Q: What does rev-vdW-DF2 give for the (1 1 1) surface of Mn₃Ir (Pm3̄m) (6.2-Å-thick slab) (remark: doubtful)?
A: The vacuum work function is 5.3 eV.